DFT results

When a P substitutional on Ni (P_Ni) in nickel tungsten oxide NiWO4 (space group P2/c, No. 13) (1 in 4) is calculated with r²SCAN+rVV10 (remark: not the ground state), the M_tot per cell is 5 μB and the maximum site-projected spin moment is 1.669 μB.
We ran LDA on a neutral native Sc interstitial (Sc_i) in Mg2O6SbSc (space group R3, No. 146) (40-atom cell, from the pure elements) (remark: doubtful: it includes the strain energy of another functional's geometry) and found that its E_form is -1.3 eV.
When a neutral vacant Be site (Va_Be) in beryllium gallium aluminum selenide BeGaAlSe4 (space group I-4, No. 82) (56-atom cell) is calculated with HISS, the calculated widest gap in the density of states around E_F is 1.832 eV and the calculated ε(lowest unoccupied) − ε(highest occupied) is 1.832 eV.
When Sr2CdO3 (space group P-3m1) is calculated with SCAN+rVV10, the calculated energy gap is 2.6 eV.